First-principles data

According to r²SCAN, a Zn atom (bonded to 4 O; 3.24 Å from the defect) at interstitial H (charge +1; as a hydroxyl; nearest metals Ga at 2.3 Å, Ga at 2.7 Å, In at 2.8 Å, Zn at 2.9 Å and In at 3.0 Å) in amorphous InGaZnO₄ generated with a cooling rate of 3 K/ps (remark: such values missed their lab check; a learned potential made the glass; includes a lasting rearrangement of the glass) has a quadrupole coupling C_Q of ⁶⁷Zn of 37.1 MHz and a field-gradient asymmetry η of 0.34.